## Rh(111) slab with a single W-for-Rh substitution at 2.2 Å depth
rev-vdW-DF2 results
Δz of W from the topmost clean-surface atoms (positive outward): -2.09 angstrom
off-site relaxation distance of tungsten: 0.07 angstrom
W–Rh nearest-neighbour distance: 2.61 angstrom
AIM atomic charge q_W: 1.15 e
maximum displacement of the host atoms: 0.04 angstrom